First-principles data

r2SCAN+D4 run on SbSI [C2/m] finished: ΔE_f = -0.36 eV/atom; vs lab value: SbSI (phase not stated): formation enthalpy -25.4 kcal/mol (vapour pressure measurement)
r2SCAN+rVV10 run on trigonal Nb₄AsPTe₄ [P-3m1, no. 164] finished: ΔE_f = -0.63 eV/atom
HSE06 run on tetragonal Cu₃SbSe₄ [I-42m, no. 121] finished: magnetic moment per atom = 0.00 μB/atom
HSE06 run on trigonal RbCaIrH₆ [P3m1, no. 156] finished: calculated minimum direct band gap = 4.70 eV
HSE06+D3 run on cubic Tl₂IBr [Fm-3m, no. 225] finished: calculated energy gap = 2.13 eV
r²SCAN run on Ba2CuAsF2 [P63/mmc] finished: magnetic moment per atom = 0.00 μB/atom
PBEsol run on cubic SrPtAs [P2₁3, no. 198] finished: magnetic moment per atom = 0.00 μB/atom
r²SCAN run on cubic LiMgPdAl [F-43m, no. 216] finished: ρ_calc = 4.51 g/cm3, energy relative to the most stable decomposition products = -4 meV/atom, energy of cohesion = 3.31 eV/atom, electronic density of states at the Fermi level N(E_F) = 0.31 per eV per atom
r²SCAN run on Sr3AlN [Pm-3m] finished: ΔE_f = -0.40 eV/atom
r2SCAN+rVV10 run on monoclinic CsRbPb₂Br₆ [Pm, no. 6] finished: cell volume per atom = 38.8 Å³ per atom
PBEsol run on tetragonal MgHg₂ [I4/mmm, no. 139] finished: resistivity ρ at 300 K = 11.9 μΩ·cm
r²SCAN run on NaNb3O4 [P-4m2] (remark: the magnetic order is undecided) finished: maximum local magnetic moment = 0.94 μB, magnetisation μ_0M = 0.00 T, magnitude of the spin polarization at the Fermi level = 0.0 %, FM stabilisation energy against the most favourable competing order = -182 meV per magnetic atom
r2SCAN, of the electrons alone, at long wavelengths run on orthorhombic CsCuZrSe₃ [Cmcm, no. 63] finished: birefringence = 1.032, refractive index (RI) = 2.912
r²SCAN run on rhombohedral Li₂SbAsTe₄ [R-3m, no. 166] finished: ε_∞ = 18.92
a symmetry test for piezoelectricity run on monoclinic Na₂AlBS₄ [P2/c, no. 13] finished: maximum piezoelectric energy-harvesting FOM (e31,f)²/(ε_0ε_r) = 0.0 GPa, d_h = 0.0 pC/N, maximum shear piezoelectric coefficient = 0.0 pC/N, highest piezoelectric coupling k² for thickness-shear vibration = 0.0 %
r2SCAN+rVV10 run on tetragonal SrNiPdAs₂ [I4/mmm, no. 139] finished: magnetic moment per atom = 0.00 μB/atom